Crystal; Space group; System; Method; Remark; Net p spin on the atom (in its PAW sphere) [electrons]
monoclinic HfO2; P21/c; Ca on Hf's site next to interstitial Cu, charge 0, spin 1/2, about C1 symmetry, nucleus: O with 1 Cu at 1.90 Å, 2 Hf at 2.05 to 2.13 Å and 1 Ca at 2.32 Å, 1.9 Å from the atom with the most spin; HSE06; -; 0.074
rock salt MgO; -; lithium incorporated on the magnesium sublattice complexed with lithium incorporated on the magnesium sublattice, charge -1, spin 1/2, about C2v symmetry, nucleus: O with 4 Mg at 2.09 to 2.13 Å and 2 Li at 2.33 to 2.34 Å, with the most spin; HSE06; HSE06, which gave the structure, may spread the hole too far; 0.585
rutile TiO2; P42/mnm; Hg on Ti's site, charge -1, spin 1/2, about Ci symmetry, nucleus: O with 2 Ti at 1.89 to 1.90 Å and 1 Hg at 2.11 Å, 2.11 Å from the atom with the most spin, mean of 2 alike; HSE06; this charge is never the stable one; 0.074
wurtzite AlN; P63mc; O on N's site next to Ti on Al's site, charge +1, spin 1/2, about Cs symmetry, nucleus: N with 3 Al at 1.88 to 1.89 Å and 1 Ti at 2.07 Å, 2.07 Å from the atom with the most spin; HSE06; -; 0.004
cubic Y2O3; Ia-3; N on O's site next to a vacancy of Y, charge 0, spin 1, on the Y site with 6 O at a mean 2.28 Å, about C1 symmetry, nucleus: O with 1 N at 1.26 Å and 2 Y at 2.61 to 2.63 Å, 1.26 Å from the atom with the most spin; HSE06; -; 0.428
α-Al2O3; R-3c; N on O's site next to Si on Al's site, charge +1, spin 1/2, about C1 symmetry, nucleus: O with 4 Al at 1.85 to 2.02 Å, 2.69 Å from the atom with the most spin; HSE06; -; 0.026
monoclinic O2Zr; No. 14; rhodium incorporated on the zirconium sublattice, charge -2, spin 1/2, about C1 symmetry, nucleus: O with 3 Zr at 2.11 to 2.23 Å and 1 Rh at 2.19 Å, 2.19 Å from the atom with the most spin; HSE06; this charge is never the stable one; 0.007
HfZrO4; Pc; Al on Zr's site next to Ga on Hf's site, polar orthorhombic phase, Hf and Zr in alternate (001) planes, charge -1, spin 1/2, about C1 symmetry, nucleus: O with 1 Zr at 2.02 Å and 2 Hf at 2.02 to 2.11 Å, 2.82 Å from the atom with the most spin; HSE06; this charge is never the stable one; 0.013
4H-SiC; P63mc; O on C's site next to Sc on Si's site, 4H polytype, charge 0, spin 1/2, on the hexagonal site of C and the quasi-cubic site of Si, about C1 symmetry, nucleus: O with 2 Si at 1.73 Å and 1 Sc at 2.05 Å, part of the defect, 2.54 Å from the atom with the most spin; HSE06; -; 0.051
alpha-quartz SiO2; P3221; Ge on Si's site next to interstitial Cu, charge +2, spin 1/2, about C1 symmetry, nucleus: O with 2 Si at 1.68 to 1.69 Å and 1 Cu at 1.90 Å, 1.9 Å from the atom with the most spin; HSE06; -; 0.041
cubic In2O3; -; cadmium incorporated on the indium sublattice, charge +1, spin 1, on the In site with 6 O at a mean 2.19 Å, about C2 symmetry, nucleus: O with 3 In at 2.16 to 2.19 Å and 1 Cd at 2.25 Å, 2.84 Å from the atom with the most spin, mean of 2 alike; HSE06; a lower, rearranged state exists; 0.111
beta-Ga2O3; -; calcium incorporated on the gallium sublattice complexed with a gallium self-interstitial, charge +1, spin 1/2, on the Ga site with 6 O at a mean 2.00 Å, about C1 symmetry, nucleus: O with 3 Ga at 1.84 to 1.94 Å, 2.91 Å from the atom with the most spin; HSE06; this charge is never the stable one; 0.064
B4 OZn; -; indium incorporated on the zinc sublattice complexed with nitrogen incorporated on the oxygen sublattice, charge +1, spin 1/2, about C1 symmetry, nucleus: O with 4 Zn at 1.96 to 2.05 Å, 3.19 Å from the atom with the most spin; HSE06; -; 0.040
hexagonal La2O3; P-3m1; Y on La's site, charge +1, spin 1/2, about C1 symmetry, nucleus: O with 1 Y at 2.26 Å and 3 La at 2.38 to 2.52 Å, 2.96 Å from the atom with the most spin; HSE06; -; 0.049
cubic BN; -; magnesium incorporated on the boron sublattice, charge 0, spin 1/2, about C3v symmetry, nucleus: N with 4 B at 1.56 to 1.57 Å, 2.34 Å from the atom with the most spin, mean of 3 alike; HSE06; -; 0.056